the reaction Co(CH2CHCH2)(CO)3* → Co(CH2CHCH)(CO)3* + H* on Co/Si-terminated CoSi(100) precovered with 20.5 Co per nm², 1.56 nm² cell by r2SCAN+rVV10//rev-vdW-DF2 (remark: the same calculation in rev-vdW-DF2 missed its lab check on clean surfaces' barriers; the energy of spin polarization is rev-vdW-DF2's; an adsorbed state may be short-lived; it may split as it lands; DFT didn't follow the whole path; the slab's lower magnetic state isn't used) → reaction barrier measured from the adsorbed reactant 0.86 eV